r2SCAN with HSE06 band edges gives BAs(001) contacted by ScSi (remark: this method failed a lab check: a barrier's change between two contacts on one III–V crystal; this method failed a lab check: a barrier's change between two nitrides or other such compounds on Si or Ge) a Schottky barrier to the conduction band of 1.08 eV and a Schottky barrier to the valence band of 0.68 eV.
r2SCAN+rVV10 with HSE06 band edges gives a tetragonal Ga₂AsP(100) [zincblende (110)]/tetragonal CuInS₂(110) junction (remark: not checked against measurements) a ΔEv (Ga₂AsP relative to CuInS₂) of 0.40 eV and a ΔEc (Ga₂AsP relative to CuInS₂) of 0.97 eV.
DFT-r2SCAN gives CoSi₂(111)/Si(111) interface (type A) with Pt substituted for Co (at a coverage of 0.65 × 10¹⁴ atoms cm⁻²) (remark: another sort of site lies lower; the contact is strongly strained; an idealized interface; this method failed its lab check) an interfacial segregation energy relative to bulk CoSi₂ of 0.46 eV.
r2SCAN+rVV10 gives the orthorhombic PbZrO₃(001) (distorted by relaxation)/cubic FeCo(110) interface (remark: an idealized interface; this method failed its lab check) an inverse interfacial capacitance density at fixed ionic positions of -0.6 m²/F and an interface contribution to EOT (frozen ions) of -0.2 Å.
r2SCAN+rVV10 gives the monoclinic Al₂O₃(100)/cubic Ag(100) interface (remark: this method missed its lab check) an out-of-plane ε∞ of the film of 3.02.
As measured, Cu on SiC has a Schottky barrier for electrons of 1.3 eV (300 K, n-type; average where reported values spread). r2SCAN+rVV10 with HSE06 band edges predicts that Cu(111) on top of zinc blende-type SiC(110) has a Schottky barrier to the conduction band of 0.57 eV.
dielectric-dependent PBE0 predicts that a film of amorphous Zr₀.₆Hf₀.₄O₂ on GaAs (remark: a learned potential made the glass; this method failed its lab check) has a calculated electronic band gap of the insulating layer of 5.633 eV.
DFT-r2SCAN gives crystalline Ta₃HfN₄ on top of amorphous Al₂O₃, with 2 interfacial O atoms per nm² (remark: a learned potential made the glass; this method failed its lab check) an effective work function of 5.441 eV.
r2SCAN+rVV10 predicts that the tetragonal Sr₂TiO₄(001)/hexagonal MoSe₂(0001) interface has an interfacial work of separation of 0.44 J m-2, a smallest cross-interface atomic separation of 3.23 Å and an interfacial dipole of -0.67 eV.
DFT-r2SCAN gives RhO2 on 4H-SiC(0001) an interfacial energy γ of -5.02 J m-2.
r2SCAN+rVV10 with HSE06 band edges predicts that a cubic RbAu(110)/monoclinic HfO₂(101̄) junction has a ΔEv (RbAu relative to HfO₂) of 3.60 eV and a ΔEc (RbAu relative to HfO₂) of -1.88 eV.
r2SCAN+rVV10 gives Pm-3m YbPd(110) on Fd-3m LiZn(110) an interfacial work of separation of 1.93 J m-2, a smallest cross-interface atomic separation of 2.61 Å and a junction contact potential of -0.54 eV.
r2SCAN+rVV10 predicts that the VSe₂/ML GeSe contact has an energy per unit area to separate the interface into unrelaxed slabs of 0.374 J m-2, a vertical distance between the monolayer and the surface of 3.208 Å, a WF of the contact of 5.236 eV and a vacuum level change (sheet-covered minus bare surface) of -0.242 eV.
r2SCAN+rVV10 with HSE06 band edges predicts that the cubic Ta(110)/rhombohedral Al₄C₃(0001) interface (remark: this method failed a lab check: a barrier's change between two metals on one substrate) has a Schottky barrier to the conduction band of 0.80 eV and a Schottky barrier to the valence band of 1.35 eV.
r2SCAN with HSE06 band edges gives Er3Si5 on Si(001), with segregated Cl (remark: this method failed its lab check; 4f levels left out) a Schottky barrier to the conduction band of 0.28 eV and a Schottky barrier to the valence band of 0.84 eV.
r2SCAN with hybrid band edges gives amorphous Dy0.6Al0.4O1.5 on 4H-SiC (remark: a learned potential made the glass; 4f levels left out) a ΔEv (4H-SiC relative to Dy₀.₆Al₀.₄O₁.₅) of 2.531 eV.
r2SCAN+rVV10 gives the cubic Ag(100)/tetragonal ZrS(001) interface an interfacial work of separation of 0.98 J m-2, a smallest cross-interface atomic separation of 2.60 Å and a junction contact potential of 0.99 eV.
r2SCAN+rVV10 gives the orthorhombic GdScO₃(100)/orthorhombic GeSe(001) interface an interfacial work of separation of 0.87 J m-2, a smallest cross-interface atomic separation of 1.88 Å and an interfacial dipole of -0.20 eV.
DFT-r2SCAN gives crystalline Mo₃Zr on top of amorphous ZrO₂ (remark: a learned potential made the glass; this method failed its lab check) an effective work function of 3.658 eV.
r2SCAN+rVV10 gives the hexagonal YSi₂(101̄1)/hexagonal WC(101̄1) interface an interfacial work of separation of 3.41 J m-2, a smallest cross-interface atomic separation of 2.47 Å and a junction contact potential of -0.08 eV.
r2SCAN+rVV10 with HSE06 band edges gives an orthorhombic SrCO₃(101)/cubic Lu₂O₃(100) junction a ΔEv (SrCO₃ relative to Lu₂O₃) of -0.88 eV and a ΔEc (SrCO₃ relative to Lu₂O₃) of -0.20 eV.
r2SCAN+rVV10 with HSE06 band edges predicts that an orthorhombic BiVO₄(010)/HfO₂(100) (Pca2₁) junction has a ΔEv (BiVO₄ relative to HfO₂) of -0.02 eV and a ΔEc (BiVO₄ relative to HfO₂) of -2.51 eV.
DFT-r2SCAN predicts that untwinned (type-A) NiSi₂(111)/Si(111) heterointerface with N atoms occupying Si sites (at a coverage of 1.95 × 10¹⁴ atoms cm⁻²) (remark: another sort of site lies lower; an idealized interface; this method failed its lab check) has an E(impurity at interface) − E(impurity in bulk Si) of -0.74 eV, an interfacial segregation energy relative to bulk NiSi₂ of -1.29 eV, an E(impurity in NiSi₂) − E(impurity in Si) of 0.55 eV and an electron Schottky barrier height shift, doped minus undoped of -0.03 eV.
DFT-r2SCAN predicts that crystalline RuTa on top of amorphous HfO₂, with 4.5 interfacial O atoms per nm² (remark: a learned potential made the glass; this method failed its lab check) has an effective work function of 4.388 eV.
DFT-r2SCAN predicts that GdB6 on Ge(001) has an interfacial energy γ of 0.82 J m-2.
r2SCAN with hybrid band edges predicts that amorphous Ta0.7Dy0.3O2.2 on 4H-SiC (remark: a learned potential made the glass; 4f levels left out) has a ΔEv (4H-SiC relative to Ta₀.₇Dy₀.₃O₂.₂) of 2.306 eV.
r2SCAN+rVV10 gives the monoclinic MoTe₂(001)/tetragonal Nb₄O₅(100) interface an interfacial work of separation of 1.37 J m-2, a smallest cross-interface atomic separation of 2.68 Å and a junction contact potential of 0.52 eV.
DFT-r2SCAN gives crystalline NbYC₂ on top of amorphous HfO₂, with 2 interfacial O atoms per nm² (remark: a learned potential made the glass) a work function of the metal surface exposed by separating the interface of 4.038 eV and a work per unit area to separate the interface without relaxation of 3.220 J m-2.
r2SCAN+rVV10 gives the rhombohedral Bi₂Se₃(0001)/cubic BaSnO₃(100) interface an interfacial work of separation of 0.40 J m-2, a smallest cross-interface atomic separation of 2.96 Å and an interfacial dipole of -0.36 eV.
r2SCAN+rVV10 gives the MoTe₂/InSe vdW heterojunction an interface binding energy of 14.11 meV Å⁻², a vertical distance between the layers of 3.722 Å and an interfacial dipole of -0.086 eV.
r2SCAN+rVV10 gives P21/m ZrS3(001) on R-3c AlF3(01-12) an interfacial work of separation of 0.17 J m-2, a smallest cross-interface atomic separation of 2.95 Å and an interfacial dipole of 0.05 eV.
r2SCAN+rVV10 gives the tetragonal InGaAs₂(100) [zincblende (110)]/SnSe(100) (Pnma) interface an interfacial work of separation of 0.40 J m-2, a smallest cross-interface atomic separation of 2.72 Å and an interfacial dipole of 0.60 eV.